crystal; space group; system; functional; remark; result
cubic Y₂O₃; No. 206; vacant Y site; DFT (r2SCAN); -; (0/3−) defect level above the top of the valence band 0.98 eV
PdGeS3; C2/m; F on S's site, site 4i at 0.13 0 0.97; hybrid DFT (HSE06); -; "(1+/0) defect level above the top of the valence band 1.49 eV; (1+/0) defect level below the bottom of the conduction band 0.73 eV; (0/1−) defect level above the top of the valence band 1.62 eV; (0/1−) defect level below the bottom of the conduction band 0.61 eV"
HfSiO₄; No. 141; P–P complex (P_Si–P_Si); DFT (r2SCAN); "some electrons of P_Si–P_Si(-4) may be the host's own; P_Si–P_Si(-4) may not be converged"; (2−/4−) defect level above the top of the valence band 5.57 eV
BaHfN₂; No. 129; vacant Hf site; hybrid DFT (HSE06); -; "(2+/1+) defect level above the top of the valence band 0.73 eV; (2+/1+) defect level below the bottom of the conduction band 1.56 eV; (1+/0) defect level above the top of the valence band 1.02 eV; (1+/0) defect level below the bottom of the conduction band 1.27 eV; (0/1−) defect level above the top of the valence band 1.08 eV; (0/1−) defect level below the bottom of the conduction band 1.20 eV"
Sr₃MgPtO₆; No. 167; F atom occupying an O lattice site; hybrid DFT (HSE06); -; "(1+/0) defect level above the top of the valence band 2.16 eV; (1+/0) defect level below the bottom of the conduction band 2.33 eV; (0/1−) defect level above the top of the valence band 2.51 eV; (0/1−) defect level below the bottom of the conduction band 1.98 eV"
Cu₃PSe₂S₂; No. 31; Cu interstitial; r2SCAN with HSE06 band edges; -; "(1+/0) defect level above the top of the valence band 0.86 eV; (1+/0) defect level below the bottom of the conduction band 0.72 eV; (0/1−) defect level above the top of the valence band 1.06 eV; (0/1−) defect level below the bottom of the conduction band 0.51 eV"
Pr5Si2O8(SeO3)3F; P-1; interstitial H; r2SCAN with HSE06 band edges; 4f levels left out; "(1+/0) defect level above the top of the valence band 3.55 eV; (1+/0) defect level below the bottom of the conduction band 2.03 eV; (0/1−) defect level above the top of the valence band 3.58 eV; (0/1−) defect level below the bottom of the conduction band 2.00 eV"
ε-Ag₂V₄O₁₁; No. 12; vacant O site, 4i Wyckoff site with reduced coordinates (0.18, 0, 0.02); DD-RSH-CAM; further charges may be stable; "(2+/1+) defect level above the top of the valence band 0.69 eV; (2+/1+) defect level below the bottom of the conduction band 2.13 eV"
ordered Cd₀.₅Zn₀.₅Te; No. 160; In atom occupying a Cd lattice site; hybrid DFT (HSE06); -; "(1+/0) defect level above the top of the valence band 1.67 eV; (1+/0) defect level below the bottom of the conduction band 0.01 eV"
Na₆MgS₄; No. 186; Al atom occupying a Mg lattice site; DD-RSH-CAM; -; "(1+/0) defect level above the top of the valence band 4.79 eV; (1+/0) defect level below the bottom of the conduction band 0.07 eV"
β-HgS; -; Li atom occupying a Hg lattice site; r2SCAN+rVV10 with HSE06 band edges; -; "(0/1−) defect level above the top of the valence band 0.04 eV; (0/1−) defect level below the bottom of the conduction band 0.35 eV"
Ag₂ZnSnS₄; No. 121; Ni atom occupying a Sn lattice site; DD-RSH-CAM; -; "(1+/0) defect level above the top of the valence band 0.08 eV; (1+/0) defect level below the bottom of the conduction band 1.69 eV; (0/1−) defect level above the top of the valence band 0.61 eV; (0/1−) defect level below the bottom of the conduction band 1.17 eV; (1−/2−) defect level above the top of the valence band 0.88 eV; (1−/2−) defect level below the bottom of the conduction band 0.89 eV"
rocksaline MgMoN₂; -; H interstitial defect; DD-RSH-CAM; further charges may be stable; "(1+/0) defect level above the top of the valence band 0.89 eV; (1+/0) defect level below the bottom of the conduction band 0.37 eV"
Li₈N₂Se; No. 109; F atom occupying a Se lattice site; r2SCAN with HSE06 band edges; -; "(1+/0) defect level above the top of the valence band 1.76 eV; (1+/0) defect level below the bottom of the conduction band 1.24 eV; (0/1−) defect level above the top of the valence band 2.60 eV; (0/1−) defect level below the bottom of the conduction band 0.40 eV"
BaZn3Sn4O12; Im-3; O vacancy; r2SCAN with HSE06 band edges; further charges may be stable; "(2+/0) defect level above the top of the valence band 2.64 eV; (2+/0) defect level below the bottom of the conduction band 0.31 eV"
diamond cubic Si; -; In–Au complex (In_Si–Au_Si); hybrid DFT (HSE06); -; "(1+/0) defect level above the top of the valence band 0.22 eV; (1+/0) defect level below the bottom of the conduction band 0.93 eV; (0/1−) defect level above the top of the valence band 0.66 eV; (0/1−) defect level below the bottom of the conduction band 0.49 eV; (1−/2−) defect level above the top of the valence band 1.07 eV; (1−/2−) defect level below the bottom of the conduction band 0.07 eV"